Computed values

MoN (Pnma), B trapped at a vacancy of N, B in 6-fold Mo coordination / r²SCAN / closest B-Mo contact 2.16 Å / off-center displacement of B from the vacancy at the nearest ideal N site 0.03 Å